La on Ti's site (1.0 Å outside the electrode's outer plane; nearest its centre are La at 0.0 Å, O at 2.3 Å and N at 2.4 Å) in a stack of TiN(001)/m-HfO2(010)/TiN(001) stack was studied in PBEsol on r²SCAN geometries (remark: atoms' shifts narrowly missed their lab check; one small model of the interface; the stack has a lower, rebuilt form; includes a wider rearrangement of the stack), where its initial-state contribution to the defect-induced O 1s binding-energy shift ΔEB of an individual atom 3.1 Å from the defect center (algebraically higher of 2 distinct shifts at that distance) equals 0.34 eV, its initial-state N 1s XPS shift produced by the defect at a single atomic site 3.2 Å from its center equals -0.30 eV, its initial-state O 1s XPS shift produced by the defect at a single atomic site 3.2 Å from its center equals 0.11 eV, its initial-state Hf 4f XPS shift produced by the defect at a single atomic site 3.4 Å from its center equals 0.17 eV, its initial-state Ti 2p XPS shift produced by the defect at a single atomic site 3.4 Å from its center equals -0.03 eV and its initial-state Hf 4f XPS shift produced by the defect at a single atomic site 3.5 Å from its center equals 0.08 eV.
SiHCl3 adsorbed on Si-terminated Mo3Si(110) precovered with 5.9 I per nm² (1.35 nm² cell) was studied in r²SCAN+rVV10//rev-vdW-DF2 (remark: the same calculation in rev-vdW-DF2 missed its lab check on clean surfaces; it binds differently on the clean surface), where its adsorption energy relative to that on the clean surface (positive = destabilized) equals 0.18 eV.
the reaction HfH(cyclo[CCHCHCHCH])CpCl* → Hf(cyclo[CCHCHCHCH])CpCl* + H* on Hf/N-terminated HfN(100) was studied in optB88-vdW//rev-vdW-DF2 (remark: this method puts whole depositions too far uphill), where its surface reaction energy ΔE, each adsorbate in its own cell equals 0.44 eV.
Within r²SCAN-D4//ωB97X-D3(BJ), gas-phase GeH4 activation by CuCl through oxidative addition to yield CuH(GeH3)Cl (remark: the same calculation in ωB97M-V missed its lab check on activation energies) is found to have a TS enthalpy relative to isolated reactants (triplet surface, T = 298 K) of 180.4 kJ mol⁻¹.